Computed values

monoclinic Cs2NaTaTe3Se (Cm, monoclinic); hybrid DFT (HSE06) (remark: doubtful: it includes the strain energy of another functional's geometry); energy of mixing ΔE_mix (reference states: Cs2NaTaSe4 and Cs2NaTaTe4, both in space group I-42m) -2.502 meV atom⁻¹